DFT results

Task: estimate the DFT-PBEsol result for orthorhombic N5 Nb4 Ta1 (Amm2, No. 38) (+2.4% biaxial strain in the (010) plane).
Answer: first-shell Ta bond distance (max.) 2.246 Å and lattice strain perpendicular to the (010) planes -1.278 %